At the r2SCAN meta-GGA level, Li2ClF in P4/nmm shows an electric field gradient V_zz at Cl of -1.01 ×10²¹ V/m², a quadrupole asymmetry parameter for chlorine of 0.00, an absolute value of eQV_zz/h at the chlorine nucleus of 2.00 MHz, a Cl NQR frequency ν_NQR (highest line) of 0.999 MHz, an electric field gradient V_zz at F of -0.84 ×10²¹ V/m² and a quadrupole asymmetry parameter for fluorine of 0.00. At the r2SCAN meta-GGA level, Co2CaGeC in Cmcm, #63 shows a number of electrons in occupied 3d states per Co atom of 7.9, a centroid of the occupied Co 3d PDOS (E_F = 0) of -2.06 eV, a number of electrons in occupied 4s states per Ge atom of 1.5, a centroid of the occupied Ge 4s PDOS (E_F = 0) of -9.26 eV, a number of electrons in occupied 4p states per Ge atom of 3.3 and a centroid of the occupied Ge 4p PDOS (E_F = 0) of -3.35 eV. At the r2SCAN+rVV10 level, Bi4Ca3 in Cmcm, #63 shows an unscreened plasma frequency of 1.98 eV, an rms band velocity at the Fermi level of 3.67 ×10⁵ m/s, a ρ_0 × λ of 51.0 ×10⁻¹⁶ Ω m², a ħω_p,min of 1.43 eV, a maximum Drude plasma frequency of 2.33 eV and a product of resistivity and electron mean free path along the most favourable axis of 39.5 ×10⁻¹⁶ Ω m². At the r2SCAN meta-GGA level, La2Mg4RuIr in Amm2 shows a La 5d contribution to N(E_F) in states per eV per La atom of 1.04, a La 4f contribution to N(E_F) in states per eV per La atom of 0.14, a Ru 4d contribution to N(E_F) in states per eV per Ru atom of 0.81 and an Ir 5d contribution to N(E_F) in states per eV per Ir atom of 0.56. According to r2SCAN meta-GGA, Y2Mg2Cu in Ibam has a stiffness coefficient c11 of 94.0 GPa, a stiffness coefficient c12 of 32.0 GPa, a stiffness coefficient c13 of 23.6 GPa, a stiffness coefficient c22 of 105 GPa, a stiffness coefficient c23 of 28.2 GPa and a stiffness coefficient c33 of 71.2 GPa. According to r2SCAN meta-GGA, UCuCa2S5 in Cmc2_1, #36 has a formation energy from the elements of -1.73 eV atom⁻¹. At the r2SCAN meta-GGA level, Sn2ZnCa in P4/mmm, #123 shows an average volume per atom of 23.9 Å³/atom. According to r2SCAN meta-GGA, Pd2MgRb2O6 in C2/m, #12 has a number of electrons in occupied 4p states per Rb atom of 5.9, a band center ε_4p − E_VBM of occupied Rb states of -10.12 eV, a number of electrons in occupied 4d states per Pd atom of 7.9, a band center ε_4d − E_VBM of occupied Pd states of -3.34 eV, a number of electrons in occupied 2p states per O atom of 5.0 and a band center ε_2p − E_VBM of occupied O states of -2.47 eV.